HSE06 run on MnAuZn6 (space group P4/mmm) finished: D(E) averaged from about 0.4 eV below to about 0.4 eV above EF = 0.230 states/eV per atom, spin polarisation in the vicinity of the Fermi level = -12.42 %, modulus of rigidity (Hill average) = 31.59 GPa, Hill-averaged Young's modulus = 84.43 GPa, C11 = 137.0 GPa, C12 = 38.21 GPa
LDA run on MoPd2Au2 (space group P-3m1), neutral Mo monovacancy (V_{Mo}), 35-atom host supercell finished: D(E) averaged from about 0.4 eV below to about 0.4 eV above EF = 0.603 states/eV per atom
PBEsol run on Y4As2PSb (space group Cmmm) finished: D(E) averaged from about 0.4 eV below to about 0.4 eV above EF = 0.155 states/eV per atom, mixing energy relative to Y4As3Sb and Y4P3Sb in the Cmmm structure = -8.794 meV atom⁻¹
GFN1-xTB (tight binding) run on Zr3NbS8 (space group R-3m) finished: D(E) averaged from about 0.4 eV below to about 0.4 eV above EF = 0.706 states/eV per atom
LDA run on Hf3Ti4C2N5 (space group R3m), Zr replacing Hf (Zr_{Hf}) (site 2 of 3), with 11.1% zirconium finished: D(E) averaged from about 0.4 eV below to about 0.4 eV above EF = 0.337 states/eV per atom
r2SCAN run on La5Pd2Au (space group I4/mcm), neutral Au monovacancy (V_{Au}), 32-atom host supercell finished: D(E) averaged from about 0.4 eV below to about 0.4 eV above EF = 1.083 states/eV per atom
HISS run on YCu2Sb2S2O4 (space group I4/mmm) finished: D(E) averaged from about 0.4 eV below to about 0.4 eV above EF = 0.190 states/eV per atom
r2SCAN run on Y2PTe (space group R-3m), As replacing P (As_{P}), with 25% arsenic finished: D(E) averaged from about 0.4 eV below to about 0.4 eV above EF = 0.347 states/eV per atom
HSE06 run on D019 Fe3Ga (space group P63/mmc), Ni substituting for Fe, 1 in 18 finished: D(E) averaged from about 0.4 eV below to about 0.4 eV above EF = 0.374 states/eV per atom, spin polarisation in the vicinity of the Fermi level = -39.64 %, total spin moment ms of the cell = 47.11 Bohr magnetons, largest on-site spin moment = 3.021 Bohr magnetons
r2SCAN+SOC run on NiCu3 (space group R-3m), Au replacing Cu (Au_{Cu}) (site 3 of 4), with 16.7% gold finished: D(E) averaged from about 0.4 eV below to about 0.4 eV above EF = 0.658 states/eV per atom
BEEF-vdW run on Sr2Ca6Ir (space group Fm-3m), Zr replacing Ca (Zr_{Ca}), substituted fraction x = 1/24 finished: D(E) averaged from about 0.4 eV below to about 0.4 eV above EF = 0.975 states/eV per atom
HSEsol run on SrPd6Si4 (space group P-6m2), neutral Pd monovacancy (V_{Pd}) (11-fold site), 33-atom host supercell finished: D(E) averaged from about 0.4 eV below to about 0.4 eV above EF = 0.305 states/eV per atom
PBEsol run on TaNbMoMn (space group F-43m) finished: D(E) averaged from about 0.4 eV below to about 0.4 eV above EF = 0.680 states/eV per atom
r2SCAN run on Cu2Al3 (space group P-3m1), Zr replacing Al (Zr_{Al}) (6-fold site), substituted fraction x = 1/27 finished: D(E) averaged from about 0.4 eV below to about 0.4 eV above EF = 0.296 states/eV per atom
r2SCAN-L run on Ca2AgZn3Sn4 (space group C222) finished: D(E) averaged from about 0.4 eV below to about 0.4 eV above EF = 0.250 states/eV per atom
HSE12s run on Cu2C3S3 (space group P-1), Al replacing C (Al_{C}) (site 1 of 3), substituted fraction x = 1/12 finished: D(E) averaged from about 0.4 eV below to about 0.4 eV above EF = 0.177 states/eV per atom
PBEsol run on YbPd2Si2 (space group I4/mmm) finished: D(E) averaged from about 0.4 eV below to about 0.4 eV above EF = 0.520 states/eV per atom
r2SCAN run on LaYNi2Ge4 (space group C2), As replacing Ge (As_{Ge}) (site 1 of 4), substituted fraction x = 1/16 finished: D(E) averaged from about 0.4 eV below to about 0.4 eV above EF = 0.397 states/eV per atom
r2SCAN+D3(BJ) run on ordered Mg3Ga0.5Al0.5 (space group P4/mmm) (remark: doubtful) finished: D(E) averaged from about 0.4 eV below to about 0.4 eV above EF = 0.344 states/eV per atom
HSE06 run on BaLa2Pt (space group R-3m) finished: D(E) averaged from about 0.4 eV below to about 0.4 eV above EF = 1.282 states/eV per atom
r2SCAN run on CoCu3Al6 (space group P3m1), Hg substituting for Al (site 6 of 6), 1 in 18 finished: D(E) averaged from about 0.4 eV below to about 0.4 eV above EF = 0.198 states/eV per atom
PBEsol run on Sc6FeZn5 (space group C2/m), Lu replacing Sc (Lu_{Sc}) (next to 1 Fe, 6 Sc and 7 Zn), substituted fraction x = 1/12 finished: D(E) averaged from about 0.4 eV below to about 0.4 eV above EF = 0.696 states/eV per atom
r2SCAN run on Ti4MoC5 (space group R-3m) finished: D(E) averaged from about 0.4 eV below to about 0.4 eV above EF = 0.247 states/eV per atom
HISS run on Ba4As (space group I4/m), Eu substituting for Ba, 1 in 20 finished: D(E) averaged from about 0.4 eV below to about 0.4 eV above EF = 0.728 states/eV per atom, spin polarisation in the vicinity of the Fermi level = 1.54 %, total spin moment ms of the cell = 6.481 Bohr magnetons, largest on-site spin moment = 7.040 Bohr magnetons